According to GGA-PBE, Nb₂CN (#227) (remark: doubtful: it includes the strain energy of another functional's geometry) has a total-energy difference E − E(ordered P4/mmm) of -28.91 meV/atom. According to GGA-PBEsol, MnWO4 (Cmmm) (spins ferromagnetic) has an a-axis length of 6.481 Å, a lattice constant b of 6.784 Å, a lattice parameter c of 2.920 Å, a density of 7.832 g/cm3 and a mean nearest-neighbour (NN) spacing of 1.948 Å. Measurements on MnWO4 (monoclinic, P2/c) find a density of 7.2 g/cm³ (298 K). According to PW91, Li₂NiIn (#216) has a density of states within about 0.2 eV of the Fermi energy of 0.483 states/eV per atom, a ⟨vF⟩ of 6.595 10⁵ m/s, a shear modulus (VRH average) of 26.59 GPa, a Hill-averaged Young's modulus of 69.72 GPa, an elastic stiffness c11 of 76.38 GPa and an elastic stiffness c12 of 54.12 GPa. At the LDA level, ordered InGa₀.₅Al₀.₅O₃ (#187) ((0001) biaxial strain, ε = -4.5%) shows a V/N of 10.5 Å3/atom. At the PET-OMat-S+D3(BJ) (machine-learned potential) level, ordered Cd₀.₅Zn₀.₅O (#156) (at a pressure of 10 GPa) shows a wavenumber of the lowest-lying optical phonon at the Brillouin zone centre (negative if imaginary) of 44.85 cm^-1. At the PET-OMat-S (machine-learned potential) level, CuPt-type GaAs₀.₅Sb₀.₅ ((11-20) biaxial strain, ε = +0.8%) shows a V/N of 27.2 Å3/atom. At the GGA-PBE level, SrPbTi₂O₆ (#225) (uniaxially strained by -0.75% along [111]) shows a V/N of 12.3 Å3/atom. According to HSE06@PBE, Ge2Si (C2/m) (at 2 GPa) has a calculated electronic band gap of 1.03 eV.